Calculated properties

Ba3Tl2O6 (I4/mmm) was studied in r²SCAN, where its crystallographic density Dx equals 7.491 g/cc, its average nearest-neighbour interatomic distance equals 2.301 Å, its unit cell dimension a equals 4.347 Å, its lattice parameter c equals 21.51 Å and its average of the 5 shortest interatomic distances from the Tl site equals 2.201 Å.